Computed values

* VMo$_{2}$CrO$_{6}$ [R3], at 2 GPa: r2SCAN meta-GGA density of states N(E) averaged over approximately E$_{F}$ ± 0.2 eV 0.437 states/eV per atom
* TaCuGeSi [P4/nmm]: DFT (PBEsol) density of states N(E) averaged over approximately E$_{F}$ ± 0.2 eV 0.231 states/eV per atom, G$_{Hill}$ 93.90 GPa, VRH Young's modulus 238.4 GPa, stiffness matrix element C11 282.3 GPa, stiffness matrix element C12 132.9 GPa, stiffness matrix element C13 115.7 GPa
* CuPd$_{3}$ [I4/mmm]: r2SCAN meta-GGA density of states N(E) averaged over approximately E$_{F}$ ± 0.2 eV 1.274 states/eV per atom, Fermi velocity averaged over the Fermi surface 2.566 10⁵ m/s
* Ni$_{2}$AuAg [Fm$\bar{3}$m]: r2SCAN meta-GGA density of states N(E) averaged over approximately E$_{F}$ ± 0.2 eV 1.064 states/eV per atom, Fermi velocity averaged over the Fermi surface 2.421 10⁵ m/s, degree of spin polarisation around E$_{F}$ -70.72 %, maximum atom-resolved spin moment 0.380 μB
* ScCu$_{4}$In [F$\bar{4}$3m], uniaxial strain ∥ [001]: +1.6%: OFR2 density of states N(E) averaged over approximately E$_{F}$ ± 0.2 eV 0.107 states/eV per atom, strain energy per atom 1.383 meV per atom, uniaxial normal stress (compression negative) 2.286 GPa
* D1a WNi$_{4}$: AM05 density of states N(E) averaged over approximately E$_{F}$ ± 0.2 eV 0.917 states/eV per atom
* HfTiMoAg [P4mm]: r2SCAN meta-GGA density of states N(E) averaged over approximately E$_{F}$ ± 0.2 eV 0.769 states/eV per atom, Fermi velocity averaged over the Fermi surface 3.898 10⁵ m/s
* Ba$_{2}$MgPd [R3m]: SG4 density of states N(E) averaged over approximately E$_{F}$ ± 0.2 eV 0.697 states/eV per atom, Fermi velocity averaged over the Fermi surface 3.333 10⁵ m/s
* NbNiGe [P6$_{3}$mc]: r²SCAN+rVV10 density of states N(E) averaged over approximately E$_{F}$ ± 0.2 eV 0.539 states/eV per atom
* Au$_{2}$CdSnS$_{3}$Te [Cm]: PBEsol+D3(BJ) density of states N(E) averaged over approximately E$_{F}$ ± 0.2 eV 0.084 states/eV per atom
* ReSi [P2$_{1}$3]: r2SCAN meta-GGA density of states N(E) averaged over approximately E$_{F}$ ± 0.2 eV 0.615 states/eV per atom
* RhPtZnCd [Pmmm], on the lattice of RhPtZnIn: BLYP density of states N(E) averaged over approximately E$_{F}$ ± 0.2 eV 0.474 states/eV per atom
* LuScZnIn [I4/mmm], ε$_{biax}$ = +3% in the (110) plane, all other strains zero: r2SCAN meta-GGA density of states N(E) averaged over approximately E$_{F}$ ± 0.2 eV 0.659 states/eV per atom, strain energy per atom 17.89 meV per atom, half-trace of the in-plane stress tensor (compression negative) 4.164 GPa
* TaCo2B2 [I4/mmm], -1.5% biaxial strain in the (110) plane: AM05 density of states N(E) averaged over approximately E$_{F}$ ± 0.2 eV 0.566 states/eV per atom, strain energy per atom 9.928 meV per atom, half-trace of the in-plane stress tensor (compression negative) -11.50 GPa
* Ti$_{2}$PtPdGa$_{2}$ [P$\bar{6}$m2], at 12 GPa: DFT-LDA density of states N(E) averaged over approximately E$_{F}$ ± 0.2 eV 0.567 states/eV per atom
* Ti$_{5}$Ni$_{3}$ [P4/mmm], at the lattice parameters of Ti$_{5}$Ir$_{3}$: HSE06 hybrid DFT density of states N(E) averaged over approximately E$_{F}$ ± 0.2 eV 0.618 states/eV per atom
* CeNi$_{2}$B$_{2}$C [I4/mmm]: r2SCAN meta-GGA density of states N(E) averaged over approximately E$_{F}$ ± 0.2 eV 0.906 states/eV per atom
* Nb$_{5}$Mo$_{3}$ [P4/mmm]: DFT (PBEsol) density of states N(E) averaged over approximately E$_{F}$ ± 0.2 eV 0.730 states/eV per atom
* MnNi$_{7}$ [Fm$\bar{3}$m], ε$_{biax}$ = -2.25% in the (001) plane: r2SCAN meta-GGA density of states N(E) averaged over approximately E$_{F}$ ± 0.2 eV 0.891 states/eV per atom, degree of spin polarisation around E$_{F}$ -68.37 %, maximum atom-resolved spin moment 3.534 μB, strain energy per atom 9.784 meV per atom, half-trace of the in-plane stress tensor (compression negative) -6.986 GPa
* TaMo$_{5}$ [P2/m], uniaxial strain ∥ [100]: +2%: HSE06 hybrid DFT density of states N(E) averaged over approximately E$_{F}$ ± 0.2 eV 0.390 states/eV per atom, strain energy per atom 5.913 meV per atom, uniaxial normal stress (compression negative) 6.170 GPa
* Ca$_{2}$AgSn [Fm$\bar{3}$m]: HSE06 hybrid DFT density of states N(E) averaged over approximately E$_{F}$ ± 0.2 eV 0.351 states/eV per atom, Fermi velocity averaged over the Fermi surface 6.997 10⁵ m/s
* L12 NbRu$_{3}$ [Pm$\bar{3}$m], ε$_{biax}$ = -2.4% in the (111) plane: rMS-RPBEl density of states N(E) averaged over approximately E$_{F}$ ± 0.2 eV 1.010 states/eV per atom, Fermi velocity averaged over the Fermi surface 5.185 10⁵ m/s, strain energy per atom 34.91 meV per atom, half-trace of the in-plane stress tensor (compression negative) -16.68 GPa
* LaMgAg [I4/mmm]: rSCAN density of states N(E) averaged over approximately E$_{F}$ ± 0.2 eV 0.903 states/eV per atom
* Sc$_{2}$AsSe [P4/mmm]: mBEEF density of states N(E) averaged over approximately E$_{F}$ ± 0.2 eV 0.405 states/eV per atom, Fermi velocity averaged over the Fermi surface 6.135 10⁵ m/s